First-principles data

compound & space group & method & result \\
\hline
tetragonal K₂TaF₆ & No. 136 & r2SCAN meta-GGA & abs(m_spin) on Ta (SOC) 0.39 μ_B; net μ_spin (SOC) 0.95 μB per formula unit \\
trigonal EuGaTeO₆ & No. 163 & r2SCAN meta-GGA & abs(m_spin) on Eu (SOC) 5.95 μ_B; net μ_spin (SOC) 5.98 μB per formula unit \\
monoclinic CrW₂Te₂Se₄ & No. 7 & r²SCAN+rVV10 & abs(m_spin) on Cr (SOC) 2.84 μ_B \\
SrMnBi2 & I4/mmm & r²SCAN+rVV10 & abs(m_spin) on Mn (SOC) 4.26 μ_B \\
rhombohedral Li₂Ba₂PuO₆ & No. 166 & r²SCAN+U & abs(m_spin) on Pu (SOC) 1.96 μ_B \\
orthorhombic Fe₃Pd₄Au & No. 51 & r2SCAN meta-GGA & abs(m_spin) on Fe (SOC) 3.38 μ_B; abs(m_spin) on Pd (SOC) 0.32 μ_B; net μ_spin (SOC) 11.08 μB per formula unit \\
LiRhTeO6 & P-31c & r2SCAN meta-GGA & abs(m_spin) on Rh (SOC) 0.77 μ_B \\
Co2Rh5Pt5 & C2/m & r2SCAN meta-GGA & abs(m_spin) on Co (SOC) 2.29 μ_B; abs(m_spin) on Rh (SOC) 0.62 μ_B; abs(m_spin) on Pt (SOC) 0.26 μ_B; net μ_spin (SOC) 8.60 μB per formula unit \\
rhombohedral Rb₃Sc₃US₈ & No. 166 & r²SCAN+rVV10 & abs(m_spin) on U (SOC) 1.74 μ_B \\
orthorhombic Mg₂CoRuSb₂ & No. 72 & r2SCAN meta-GGA & abs(m_spin) on Co (SOC) 0.92 μ_B \\
trigonal Ac₃Cu₂MnO₉ & No. 164 & r²SCAN+U & abs(m_spin) on Cu (SOC) 0.75 μ_B; abs(m_spin) on Mn (SOC) 2.69 μ_B \\
AmSb3O9 & Cmcm & r2SCAN meta-GGA & abs(m_spin) on Am (SOC) 5.34 μ_B; net μ_spin (SOC) 5.86 μB per formula unit \\
tetragonal Ce₂IrIn₈ & No. 123 & r2SCAN meta-GGA & abs(m_spin) on Ce (SOC) 0.94 μ_B \\
orthorhombic RhOsO₄ & No. 65 & r2SCAN meta-GGA & abs(m_spin) on Os (SOC) 0.19 μ_B \\
Rb2PbPuO6 & R-3m & r2SCAN meta-GGA & abs(m_spin) on Pu (SOC) 1.13 μ_B \\
monoclinic MnNpSe₄ & No. 10 & r²SCAN+rVV10 & abs(m_spin) on Mn (SOC) 3.50 μ_B; abs(m_spin) on Np (SOC) 2.83 μ_B; abs(m_spin) on Se (SOC) 0.16 μ_B; net μ_spin (SOC) 5.89 μB per formula unit \\
tetragonal La₂MnPt₃Ge₄ & No. 115 & r2SCAN meta-GGA & abs(m_spin) on Mn (SOC) 3.88 μ_B \\
tetragonal Fr₂NiBr₅ & No. 107 & r²SCAN+U+rVV10 & abs(m_spin) on Ni (SOC) 1.27 μ_B; net μ_spin (SOC) 1.01 μB per formula unit \\
trigonal CsSrNpCl₆ & No. 163 & r²SCAN+U & abs(m_spin) on Np (SOC) 3.58 μ_B; net μ_spin (SOC) 3.88 μB per formula unit \\
hexagonal Ti₂NiPtAl₂ & No. 187 & r2SCAN meta-GGA & abs(m_spin) on Ti (SOC) 0.42 μ_B \\
trigonal NiPdPuO₆ & No. 163 & r²SCAN+U & abs(m_spin) on Ni (SOC) 1.68 μ_B; abs(m_spin) on Pu (SOC) 2.07 μ_B; net μ_spin (SOC) 3.90 μB per formula unit \\
tetragonal NiPd₉Pt₂ & No. 123 & r2SCAN meta-GGA & abs(m_spin) on Ni (SOC) 1.15 μ_B; abs(m_spin) on Pt (SOC) 0.32 μ_B; net μ_spin (SOC) 4.58 μB per formula unit \\
orthorhombic LiBiNpS₄ & No. 74 & r²SCAN+rVV10 & abs(m_spin) on Np (SOC) 2.79 μ_B \\
Rb2Co2NpS4 & C2/m & r2SCAN meta-GGA & abs(m_spin) on Co (SOC) 2.06 μ_B; abs(m_spin) on Np (SOC) 3.26 μ_B; net μ_spin (SOC) 1.12 μB per formula unit \\
cubic Cm₂Tc₂O₇ & No. 227 & r2SCAN meta-GGA & abs(m_s) on Cm (SOC) 6.11 μ_B; abs(m_spin) on Tc (SOC) 1.70 μ_B \\
monoclinic Nb₃VIr₄ & No. 10 & r2SCAN meta-GGA & abs(m_spin) on V (SOC) 1.05 μ_B; net μ_spin (SOC) 0.78 μB per formula unit \\
CaFe2SnO6 & R3 & r²SCAN+U & abs(m_spin) on Fe (SOC) 3.91 μ_B \\
trigonal CaSnRuO₆ & No. 163 & r2SCAN meta-GGA & abs(m_spin) on Ru (SOC) 1.12 μ_B; net μ_spin (SOC) 1.99 μB per formula unit \\
tetragonal LiYbNb₂O₆F & No. 119 & r2SCAN meta-GGA & abs(m_spin) on Yb (SOC) 0.20 μ_B; net μ_spin (SOC) 0.19 μB per formula unit \\
LiPuBr3 & P21/m & r²SCAN+rVV10 & abs(m_spin) on Pu (SOC) 5.10 μ_B; net μ_spin (SOC) 5.86 μB per formula unit \\
AgRhNpO6 & P-31c & r2SCAN meta-GGA & abs(m_spin) on Rh (SOC) 0.16 μ_B; abs(m_spin) on Np (SOC) 0.94 μ_B \\
tetragonal Hf₅Fe₄Co & No. 123 & r2SCAN meta-GGA & abs(m_spin) on Fe (SOC) 1.03 μ_B; abs(m_spin) on Co (SOC) 1.33 μ_B \\